Simulation summary

(01-12)-oriented rhombohedral GaF₃ surface
functional: r2SCAN
γ_surf: 0.85 J/m²

(001)-oriented Sn₂In₄ZnCdAs₈ surface (P-4, no. 81), a different cut
functional: r2SCAN+rVV10
γ_surf: 0.93 J/m²